Task: estimate the HSE result for monoclinic Li4Sr4As3P (space group Pm).
Answer: theoretical band gap 1.7 eV

Q: What does BEEF-vdW give for RuNi2Al3 (space group P-3m1)?
A: The density of states within about 0.4 eV of the Fermi level is 0.531 states/eV per atom.

Task: estimate the PET-OMAD-S (machine-learned potential) result for orthorhombic HgGeS (space group Pmn21).
Answer: volume 22 Å³/atom

Q: What does SevenNet-0 (machine-learned potential) give for monoclinic Na2Li3RuO4 (space group C2)?
A: The energy of formation is -1.4 eV/atom.

Q: What does r²SCAN give for a (100) film of Mg4PdAl (about 10 Å thick, with In for the outermost Mg)?
A: The theoretical band gap is 0.0 eV.

Task: estimate the HSEsol result for a (110)-oriented monoclinic Pb3Se2Te surface (space group P2/m) (11.4 Å film).
Answer: theoretical smallest direct gap 0.904 eV

Task: estimate the LDA result for an Al atom occupying a B lattice site (AlB) in a sheet of AgBSe2 (1 in 8) (remark: doubtful: it includes the strain energy of another functional's geometry).
Answer: substitution energy -1.6 eV

Q: What does TASK give for a neutral native O interstitial (O_{i}) in trigonal BaMnPtO6 (space group P312) (27-atom cell)?
A: The net spin moment of the cell is 5 μB and the largest spin moment on one atom is 2.868 μB.

Task: estimate the GGA-PBEsol result for a neutral Al-on-Ni antisite defect (AlNi) in cubic FeCoNiAl (space group F-43m) (32-atom cell, from the pure elements).
Answer: defect formation energy 0.4 eV

Task: estimate the HSEsol result for 1T-niobium diselenide.
Answer: density of states within about 0.4 eV of the Fermi level 0.455 states/eV per atom

Q: What does PET-OMat-S+D3(BJ) (machine-learned potential) give for a neutral Ta-on-Ga antisite defect (TaGa) in cubic TaNiGa (space group F-43m) (24-atom cell, from the pure elements)?
A: The defect formation energy is 3.7 eV.

Task: estimate the r²SCAN result for YSc4N5 (space group I4/m) (remark: doubtful).
Answer: mean electron mass 0.24 m_e

Q: What does GGA-PBEsol give for rhombohedral NiGaSn2O6 (space group R3)?
A: The density of states within about 0.4 eV of the Fermi level is 0.250 states/eV per atom, the spin polarisation near the Fermi level is -76.08 % and the largest spin moment on one atom is 1.317 μB.

Task: estimate the EAM (force field) result for tetragonal Ti3Mo2Ni (space group P4/mmm).
Answer: elastic constant C44 90.28 GPa and Poisson's ratio (Hill average) 0.303

Task: estimate the HISS result for a (010)-oriented monoclinic MgCd4Se2Te3 surface (space group Cm) (4.5 Å film).
Answer: electron affinity 3.2 eV

Q: What does r²SCAN give for a neutral Sb vacancy defect (VSb) (site 1 of 3) in trigonal B6P2AsSb3 (space group P3m1) (48-atom cell)?
A: The net spin moment of the cell is 1 μB and the largest spin moment on one atom is 0.388 μB.